Calculated properties

[rev-vdW-DF2] elementary step RuOF4* → RuOF3* + F* on Si-covered Ru(0001) with 11.8 preadsorbed Si atoms per nm², 1.02 nm² of surface per periodic cell (remark: the layer has a lower arrangement that the search missed; the surface itself rearranges; further bonds break past the saddle): Ru-F separation at the saddle point for the dissociating bond = 2.36 angstrom, rigid-slab imaginary frequency at the first-order saddle point, given as a positive number = 251 cm-1, q_ads(TS), net Bader charge = -3.56 e, ZPE difference between transition state and initial state = -0.03 eV
[rev-vdW-DF2] the reaction RuF5* + AlH2* → RuF4* + AlH2F* on Al/Ru-terminated RuAl(110) (remark: the saddle has no imaginary mode on a rigid slab): Ru-F separation at the saddle point for the dissociating bond = 2.21 angstrom, transition-state F–Al distance for the bond being formed = 2.53 angstrom, q_ads(TS), net Bader charge = -1.48 e